Simulation summary

ScPtGa(210) slab in Pnma by the study of adsorption in BEEF-vdW (on RPBE's structures) => BEEF-vdW error estimate for E_ads(H) 0.08 eV, BEEF-vdW ensemble standard deviation of the CH3 adsorption energy 0.13 eV, BEEF-vdW ensemble uncertainty in the adsorption energy difference between H and CH3 0.08 eV
AgInTeS in Cc by the study of doping limits (r²SCAN, against HSE06's band edges) => p-type Fermi-level pinning energy above the valence-band maximum 0.08 eV, n-type Fermi-level limit below E_C -0.09 eV, larger of the n-type and p-type doping limits 0.08 eV
Pt2Ga3 in P-3m1 by DFT-PBEsol => magnetization M 0.00 μB/atom
CuPt-ordered In0.5Ga0.5P in R3m by the study of doping limits (r²SCAN, against HSE06's band edges) => n-type Fermi-level limit below E_C -0.52 eV, p-type Fermi-level pinning energy above the valence-band maximum -0.48 eV, lower of the two doping limits, each measured into the gap from its band edge -0.52 eV
Sr8Pt8PoTe7O48 in P312 by r²SCANh => magnetization M 0.00 μB/atom
Hf3Zr9O4 in R32 by r²SCAN+rVV10 => shear modulus μ 72 GPa, Young modulus 187 GPa
Tl3AsO4 in P6_3 by an optimally tuned hybrid with spin-orbit coupling => computed bandgap 3.89 eV
Ba3BiAs4 in Immm by r²SCAN+rVV10 => incompressibility 43 GPa
AgZnGaTe3(301) slab in C222 by r²SCAN+rVV10 => specific surface energy 0.40 J/m²
BiMg2O2(AsO4) in Cmcm by DFT-HSE06 => average volume per atom 13.2 Å³ per atom
SrZnOTe in P6_3mc by r²SCAN+rVV10 => average volume per atom 23.1 Å³ per atom
V6MnGa in Pm-3 by DFT-r2SCAN => computed bandgap 0.00 eV